Simulation summary

When a Si DB with three C nearest neighbours near the interface of SiO2/4H-SiC, polar faces (0.8 Å into the 4H-SiC from interface 1, the Si face, (0001), of 4H-SiC against SiO2, total charge 0, reaction: Si-H + H′2 → Si-H′ + HH′) is calculated with HSE06 + transition-state theory with a kT/h prefactor (remark: one path at one site in one model; an end point may not be fully relaxed; the products have a lower arrangement; this method missed its lab check), the common logarithm of the zero-point-corrected back-reaction rate in s⁻¹ at 125 °C is -20.7 and the common logarithm of the zero-point-corrected back-reaction rate in s⁻¹ at 400 °C is -6.8.
When an O-vacancy defect near the SiO2/Si0.5Ge0.5(001) interface, Si0.5Ge0.5 strain-free (0.1 Å into the Si0.5Ge0.5 from interface 1, total charge 0, reaction: Si-Si + H2 → Si-H + H-Si) is calculated with RPBE + transition-state theory with a kT/h prefactor (remark: one path at one site in one model; not checked against measurements), the common logarithm of the zero-point-corrected back-reaction rate in s⁻¹ at 125 °C is -5.9 and the common logarithm of the zero-point-corrected back-reaction rate in s⁻¹ at 400 °C is 2.0.
When an In dangling-bond defect (two In–P back bonds, one In–O) in the interfacial region of Al2O3 on In-terminated InP(001) (0.4 Å into the InP from interface 2, the lower cation-terminated (001) face of InP against Al2O3, total charge +1, reaction: In-H + H on an anion → bare In + H2) is calculated with HSE06 + transition-state theory with a kT/h prefactor (remark: one path at one site in one model; the atom ends bonded to another, not bare; not checked against measurements), the common logarithm of the zero-point-corrected back-reaction rate in s⁻¹ at 125 °C is 8.6 and the common logarithm of the zero-point-corrected back-reaction rate in s⁻¹ at 400 °C is 10.6.
When an O vacancy near the amorphous SiO2/β-Ga2O3(-201) interface (6.1 Å into the β-Ga2O3 from interface 1, total charge 0, reaction: the O vacancy + H2 → 2 H on its cations) is calculated with r2SCAN + transition-state theory with a kT/h prefactor (remark: one path at one site in one model; the H2 is bound to the site; not checked against measurements), the common logarithm of the zero-point-corrected back-reaction rate in s⁻¹ at 125 °C is -7.4 and the common logarithm of the zero-point-corrected back-reaction rate in s⁻¹ at 400 °C is 1.1.
When a missing oxygen atom near the interface of o-Hf0.5Zr0.5O2(100) on a-SiO2 (1.8 Å into the orthorhombic Hf0.5Zr0.5O2 from interface 1, total charge +2, reaction: H in the O vacancy + H on a nearby anion → the vacancy + H2) is calculated with HSE06 + transition-state theory with a kT/h prefactor (remark: one path at one site in one model; the vacancy has moved by the end; may include a change elsewhere in the stack; not checked against measurements), the common logarithm of the zero-point-corrected back-reaction rate in s⁻¹ at 125 °C is -28.0 and the common logarithm of the zero-point-corrected back-reaction rate in s⁻¹ at 400 °C is -11.1.
When an O vacancy near the interface of amorphous Al2O3 on amorphous SiO2 (6.1 Å into the amorphous SiO2 from interface 1, total charge 0, reaction: among the atoms of Si-Si + a free H atom, a step that forms Si-H) is calculated with r2SCAN + transition-state theory with a kT/h prefactor (remark: one path at one site in one model; a more direct path may be much lower; may include a change elsewhere in the stack; not checked against measurements), the common logarithm of the zero-point-corrected back-reaction rate in s⁻¹ at 125 °C is -28.1 and the common logarithm of the zero-point-corrected back-reaction rate in s⁻¹ at 400 °C is -11.1.
When V_O near the a-La2O3/a-SiO2 interface (0.3 Å into the amorphous SiO2 from interface 1, total charge 0, reaction: the O vacancy + H2 → 2 H on its cations) is calculated with r2SCAN + transition-state theory with a kT/h prefactor (remark: one path at one site in one model; the H2 is bound to the site; not checked against measurements), the common logarithm of the zero-point-corrected back-reaction rate in s⁻¹ at 125 °C is 1.2 and the common logarithm of the zero-point-corrected back-reaction rate in s⁻¹ at 400 °C is 6.2.
We ran HISS + transition-state theory with a kT/h prefactor on a silicon dangling bond with two O back-bonds and one Si back-bond near the SiO2/Si(111) interface (1.4 Å into the amorphous SiO2 from interface 1, total charge +1, reaction: Si-H + H in a bond of the channel → bare Si + H2) (remark: one path at one site in one model; the same calculation in HSE06 missed its lab check) and found that its common logarithm of the zero-point-corrected back-reaction rate in s⁻¹ at 125 °C is -1.5 and its common logarithm of the zero-point-corrected back-reaction rate in s⁻¹ at 400 °C is 4.6.
When V_O defect in the interface region of GeO2 on Ge(001) (0.6 Å into the amorphous GeO2 from interface 1, total charge 0, reaction: among the atoms of Ge-Ge + NH3, a step that breaks N-H and forms Ge-H) is calculated with HISS + transition-state theory with a kT/h prefactor (remark: one path at one site in one model; a more direct path may be much lower; an end point may not be fully relaxed; not checked against measurements), the common logarithm of the zero-point-corrected back-reaction rate in s⁻¹ at 125 °C is 7.9 and the common logarithm of the zero-point-corrected back-reaction rate in s⁻¹ at 400 °C is 10.2.
When an undercoordinated As atom with a dangling bond and back bonds to two Ga and one In near the interface between Al2O3 and (110) In0.5Ga0.5As (1.1 Å into the In0.5Ga0.5As from interface 2, the lower (110) face of In0.5Ga0.5As against Al2O3, total charge 0, reaction: As-H → bare As + H in a nearby bond) is calculated with r2SCAN + transition-state theory with a kT/h prefactor (remark: one path at one site in one model; the products have a lower arrangement; not checked against measurements), the common logarithm of the zero-point-corrected back-reaction rate in s⁻¹ at 125 °C is 8.8 and the common logarithm of the zero-point-corrected back-reaction rate in s⁻¹ at 400 °C is 10.7.
We ran r2SCAN+rVV10 + transition-state theory with a kT/h prefactor on a •Si≡SiO2 dangling-bond center close to the interface between SiO2 and (110)-oriented Si0.75Ge0.25 biaxially strained to Si (1.4 Å into the amorphous SiO2 from interface 1, total charge 0, reaction: Si• + NH3 → Si-NH2 + H) (remark: one path at one site in one model; the bonds that change differ from those named; the released atom ends up bonded, not free; only one step of a longer route, starting from an intermediate; not checked against measurements) and found that its common logarithm of the zero-point-corrected back-reaction rate in s⁻¹ at 125 °C is 6.2 and its common logarithm of the zero-point-corrected back-reaction rate in s⁻¹ at 400 °C is 9.2.
We ran RPBE + transition-state theory with a kT/h prefactor on a vacant oxygen site near the boundary between (001)-oriented SnO and its amorphous Al2O3 overlayer (2.7 Å into the amorphous Al2O3 from interface 1, total charge 0, reaction: the O vacancy + H2 → 2 H on its cations) (remark: one path at one site in one model; the products have a lower arrangement; not checked against measurements) and found that its common logarithm of the zero-point-corrected back-reaction rate in s⁻¹ at 125 °C is -3.1 and its common logarithm of the zero-point-corrected back-reaction rate in s⁻¹ at 400 °C is 3.7.
We ran HISS + transition-state theory with a kT/h prefactor on a single nitrogen vacancy near the interface of fully strained Al0.25Ga0.75N on (0001)-oriented GaN (0.9 Å into the GaN from interface 2, the N face, (000-1), of GaN against Al0.25Ga0.75N, total charge +1, reaction: the N vacancy + H2 → 2 H on its cations) (remark: one path at one site in one model; the H2 is bound to the site; not checked against measurements) and found that its common logarithm of the zero-point-corrected back-reaction rate in s⁻¹ at 125 °C is -12.7 and its common logarithm of the zero-point-corrected back-reaction rate in s⁻¹ at 400 °C is -2.0.